compound	symmetry	case	method	remark	substitution energy [eV]
CuAsSe	Pnma	Si substituting for As, 1 in 8	HSE06	doubtful: it includes the strain energy of another functional's geometry	0.2
InGaAsSb	Pmn21	Pb substituting for Ga, 1 in 8	PET-MAD-S 1.6 (machine-learned potential)	-	1.1